When Ir6Zn3ZrAl2 [Immm] is calculated with r2SCAN, the mean distance from Zr to its 8 nearest neighbours is 2.717 Å. We ran r2SCAN on In3 Ru6 Ta2 Zr1 [Cmmm, No. 65] and found that its mean distance from Zr to its 8 nearest neighbours is 2.744 Å.